Ti2Ni2SiGe in No. 26, 4/4 superlattice
functional: r2SCAN meta-GGA
mean bond length at the Ge site for 9-fold coordination: 2.513 Å

Y2SnGe in No. 12, 4/4 superlattice
functional: r2SCAN meta-GGA
mean bond length at the Ge site for 9-fold coordination: 3.015 Å
mean bond length at the Sn site for 9-fold coordination: 3.128 Å